First-principles data

[r2SCAN+U] Ca3CoScO6 [R-3c]: heat capacity per unit mass at constant volume and 298 K = 0.665 J/g·K